Task: estimate the r²SCAN+rVV10, corrected for spin-orbit coupling result for α-Sb₅O₇I.
Answer: formation enthalpy -1.33 eV/atom

Task: estimate the r2SCAN result for Ruddlesden-Popper Sr₂TiO₄ (I4/mmm) (remark: the highest of several in any direction).
Answer: LO(Γ) frequency 727 cm⁻¹